DFT results

Q: What does DFT-LDA give for Ga4P3N (#38)?
A: The a is 3.654 Å, the b lattice parameter is 7.338 Å, the c-axis length is 10.33 Å, the mass density is 4.625 g/cm^3, the mean distance to the closest neighbouring atom is 2.146 Å and the ⟨dNN⟩ for Ga is 2.100 Å.

Task: estimate the PBE+D3(BJ) result for a sheet of ZrS2 (two layers, turned 180°, S over a deeper S).
Answer: a 3.638 Å, mean distance to the closest neighbouring atom 2.557 Å, thickness t measured between outermost atomic centres 8.736 Å and interlayer separation d (center to center) 5.817 Å

Task: estimate the rVV10 result for a 2D form of WSeTe (two layers, parallel, Se over a hollow).
Answer: a 3.472 Å, mean distance to the closest neighbouring atom 2.646 Å, thickness t measured between outermost atomic centres 10.43 Å and interlayer separation d (center to center) 6.902 Å

Task: estimate the GGA-PBEsol result for ZnCdO2 (P4/mmm).
Answer: a 3.205 Å, c-axis length 4.518 Å, mass density 7.505 g/cm^3, mean distance to the closest neighbouring atom 2.259 Å and average nearest-neighbor distance around Zn (CN = 6) 2.264 Å

Q: What does rev-vdW-DF2 give for a 2D form of GeBi2Te4 (two layers, turned 180°, Te over a deeper Te)?
A: The a is 4.335 Å, the mean distance to the closest neighbouring atom is 3.040 Å, the thickness t measured between outermost atomic centres is 25.14 Å and the interlayer separation d (center to center) is 14.07 Å.

Task: estimate the GGA-PBE result for CaCoO2 (calcium cobalt oxide) (#123).
Answer: a 3.808 Å, c-axis length 3.242 Å, mass density 4.628 g/cm^3, mean distance to the closest neighbouring atom 2.053 Å and average nearest-neighbor distance around Ca (CN = 8) 2.500 Å

Task: estimate the PBE+D3(BJ) result for a 2D form of TiSe2 (titanium selenide) (two layers, turned 180°, Se over Ti).
Answer: a 3.445 Å, mean distance to the closest neighbouring atom 2.566 Å, thickness t measured between outermost atomic centres 9.524 Å and interlayer separation d (center to center) 6.276 Å

Task: estimate the GGA-PBEsol result for ScVAlAs (scandium vanadium aluminum arsenide) (#6).
Answer: a 5.167 Å, b lattice parameter 3.725 Å, c-axis length 6.785 Å, mass density 5.030 g/cm^3, mean distance to the closest neighbouring atom 2.563 Å and interaxial angle β in the conventional cell 90.00 °

Task: estimate the PBE+D3(BJ) result for a 2D form of VTeSe (two layers, turned 180°, Se over V).
Answer: a 3.415 Å, mean distance to the closest neighbouring atom 2.552 Å, thickness t measured between outermost atomic centres 9.783 Å and interlayer separation d (center to center) 6.436 Å

Q: What does GGA-PBE give for WMoCo6 intermetallic (#187)?
A: The a is 5.103 Å, the c-axis length is 4.087 Å, the mass density is 11.41 g/cm^3, the mean distance to the closest neighbouring atom is 2.496 Å and the average nearest-neighbor distance around Co (CN = 12) is 2.531 Å.

Task: estimate the rev-vdW-DF2 result for a sheet of CrPI (two layers, turned 180°, P over Cr).
Answer: a 3.553 Å, mean distance to the closest neighbouring atom 2.503 Å, thickness t measured between outermost atomic centres 9.217 Å and interlayer separation d (center to center) 6.141 Å

Task: estimate the GGA-PBEsol result for NbTaAsP (#44).
Answer: a 3.360 Å, b lattice parameter 3.389 Å, c-axis length 11.46 Å, mass density 9.662 g/cm^3, mean distance to the closest neighbouring atom 2.540 Å and average nearest-neighbor distance around Ta (CN = 6) 2.563 Å

Q: What does PBE+D3(BJ) give for a 2D form of Bi2Se3 (bismuth selenide)?
A: The a is 4.117 Å, the mean distance to the closest neighbouring atom is 2.899 Å and the thickness t measured between outermost atomic centres is 7.045 Å.

Q: What does PBE+D3(BJ) give for a sheet of Sb2Te3 (two layers, turned 180°, Te over Te)?
A: The a is 4.238 Å, the mean distance to the closest neighbouring atom is 3.024 Å, the thickness t measured between outermost atomic centres is 18.55 Å and the interlayer separation d (center to center) is 11.15 Å.

Task: estimate the r2SCAN meta-GGA result for Ti2Mo2CN (Imm2).
Answer: a 4.179 Å, b lattice parameter 4.272 Å, c-axis length 8.501 Å, mass density 6.864 g/cm^3, mean distance to the closest neighbouring atom 2.035 Å and average nearest-neighbor distance around Mo (CN = 3) 2.091 Å

Q: What does r²SCAN+D3(BJ) give for a sheet of IrO2?
A: The a is 3.124 Å, the mean distance to the closest neighbouring atom is 2.019 Å and the thickness t measured between outermost atomic centres is 1.813 Å.